clean Ir(111), Cl atom (in BCl2; bonded to B) of the adsorbed product of the step BCl3 → BCl2* + Cl*, coverage 0.98 per nm²
functional: PBEsol ΔSCF on r²SCAN+rVV10 geometries
remark: not checked against measurements; the product may have lower forms
core-level Cl 2p3/2 binding-energy shift (relative to Cl bonded to B in gaseous BCl3, after adding the adsorbate-free surface's work function): -2.84 eV